Computed values

r²SCAN+rVV10 gives HgSnS2 (space group P63mc) a minimum optical phonon frequency ω_min at the Γ point (imaginary modes negative) of 12.96 cm^-1. PBEsol gives Ba2ZnO3 (space group Immm) a minimum optical phonon frequency ω_min at the Γ point (imaginary modes negative) of -114.8 cm^-1. r²SCAN+D3(BJ)-ATM gives MgB₂C₂ (space group Pnnm) (remark: without LO-TO splitting) a highest-frequency Γ mode without LO–TO splitting of 1171 cm^-1. HSE06 gives MnPtO₄ (space group I4₁md) a calculated minimum vertical band gap of 1.632 eV and a maximum spin magnetic moment on a single atom of 2.680 Bohr magnetons.